DFT results

At the HSE06 (partly with r2SCAN force constants) + T-matrix and Boltzmann transport level, interstitial Zn in 4H-SiC [P63mc] (4H polytype, charge +2, no free-carrier scattering, averaged over directions) (remark: the same calculation in r2SCAN missed its lab check on dopants that give free carriers; the defect's scattering is probably a little low) shows a lattice thermal conductivity at 300 K (1e17 defects/cm³) of 468 W/(m K), a lattice thermal conductivity at 300 K (1e18 defects/cm³) of 446 W/(m K), a lattice thermal conductivity at 300 K (1e19 defects/cm³) of 346 W/(m K) and a lattice thermal conductivity at 300 K (1e20 defects/cm³) of 181 W/(m K).